Formula & Space group & Theory & Remark & E$_{mix}$ (ref. Ba$_2$NiMoO$_6$ and Sr$_2$NiMoO$_6$, both Fm$\bar{3}$m) [meV per atom] \\
\hline
cubic BaSrNiMoO$_6$ & F$\bar{4}$3m & MACE-MPA-0 (machine-learned potential) & doubtful: the cell and its end members may not have kept one structure & 6.288 \\